Computed values

## PtNi [P213]
PBEsol+DMFT results
largest lasting moment of a d shell in the paramagnet: 0.405 μB
largest instantaneous moment of a d shell: 1.080 μB
mass enhancement of the quasiparticles: 1.730

## BaLaAgS$_3$ [Cmcm]
LAK results
calculated smallest direct gap: 2.607 eV

## LuGa$_2$Al$_2$ [I4/mmm], +1% equibiaxial strain in (001)
CHGNet 0.3.0 (machine-learned potential) results
volume: 19.0 Å³/atom

## MgCd$_3$O$_4$ [Pmmm], +3% equibiaxial strain in (001)
DFT (PBEsol) results
calculated band gap: 0.00 eV

## La$_4$CoNi$_3$O$_{10}$ [P$\bar{1}$]
r2SCAN meta-GGA results
magnetic moment: 0.28 μB/atom

## CaAuAs [P-6m2]
DFT (PBEsol) results
density of states within about 0.2 eV of the Fermi level: 0.293 states/eV per atom
mean Fermi velocity: 4.609 10⁵ m/s

## C$_8$H$_8$O$_2$Te$_2$ [P$\bar{1}$], +1% equibiaxial strain in (001)
rVV10 results
density of states within about 0.4 eV of the Fermi level: 0.096 states/eV per atom
energy relative to the unstrained cell: 0.165 meV/atom
mean in-plane stress, positive in tension: 0.280 GPa

## Co$_4$CuAl$_3$ [R$\bar{3}$m], in the unit cell of Rh$_4$CuAl$_3$
r2SCAN meta-GGA results
mean distance to the nearest neighbour: 2.549 Å
mean distance from the Co site to its first shell of neighbours: 2.674 Å